DFT results

Compound	Space group	Case	Functional	Remark	Result
wurtzite aluminum nitride	-	Zr–Zr complex (Zr_{Al}–Zr_{Al}), charge +1, spin 1/2, about Cs symmetry, nucleus: N with 3 Al at 1.87 to 1.89 Å and 1 Zr at 2.09 Å, 2.09 Å from the atom with the most spin, mean of 2 alike	HSE06	-	isotropic part of the nitrogen-14 hyperfine tensor 7.64 MHz; ¹⁴N dipolar HFCC A_dip (A∥ = A_iso + 2A_dip) 1.71 MHz; ¹⁴N nuclear quadrupole coupling constant -0.97 MHz; quadrupolar asymmetry parameter η_Q 0.13; atomic spin population (Voronoi partitioning) 0.034 electrons; s-orbital spin population in the atom's PAW sphere 0.003 electrons
BN	F-43m	C on B's site next to O on N's site, charge +1, spin 1/2, about C3v symmetry, nucleus: N with 4 B at 1.54 to 1.56 Å, 3.72 Å from the atom with the most spin, mean of 3 alike	r²SCAN on HSE06 geometries	in a test radical the isotropic part was over 25% off the all-electron value	isotropic part of the nitrogen-14 hyperfine tensor 4.59 MHz; ¹⁴N dipolar HFCC A_dip (A∥ = A_iso + 2A_dip) 0.48 MHz
sinoite (disilicon dinitride oxide)	-	vanadium incorporated on the Si sublattice, charge -1, spin 1, about C1 symmetry, nucleus: N with 2 Si at 1.67 Å and 1 V at 1.95 Å, 1.95 Å from the atom with the most spin	DD-PBE0 on HSE06 geometries	-	isotropic part of the nitrogen-14 hyperfine tensor -4.32 MHz; ¹⁴N dipolar HFCC A_dip (A∥ = A_iso + 2A_dip) 0.20 MHz; atomic spin population (Voronoi partitioning) 0.028 electrons
β-silicon nitride	-	Os incorporated on the Si sublattice, charge +1, spin 1/2, about Cs symmetry, nucleus: N with 2 Si at 1.74 to 1.76 Å and 1 Os at 1.84 Å, 1.84 Å from the atom with the most spin	r²SCAN on HSE06 geometries	in a test radical the isotropic part was over 25% off the all-electron value	isotropic part of the nitrogen-14 hyperfine tensor -0.50 MHz; ¹⁴N dipolar HFCC A_dip (A∥ = A_iso + 2A_dip) 0.89 MHz